DFT results

crystal, symmetry, functional, static permittivity
Sr3HfTi2O9, P-3m1, r2SCAN meta-GGA, 253.0